formula & case & theory & remark & result \\
\hline
amorphous SiO$_{2}$ film surface with an areal OH density of 4.1/nm² & (cyclopentadienyl)tris(dimethylamido)hafnium adsorbed on a full inhibitor layer of (dimethylamino)trimethylsilane (bound by SiMe3(NMe2) + H* → SiC3H9* + C2H7N; 2.8 per nm²), 1.45 nm² periodic slab model & ωB97M-V//r2SCAN+rVV10 & not checked against measurements; one patch of a glass that a learned potential made; the slab has a lower form & adsorption energy for molecular (undissociated) adsorption, negative if favourable -0.77 eV \\
C$_{2}$H$_{4}$ on clean amorphous InGaZnO$_{4}$ & non-dissociative adsorption, θ = 0.86 nm⁻² & RPBE-D3//r2SCAN+rVV10 & not checked against measurements; one small patch, and a learned potential made the glass; a bond of the surface opens & adsorption energy, defined as E(adsorbate/surface) − E(surface) − E(free adsorbate) -1.04 eV \\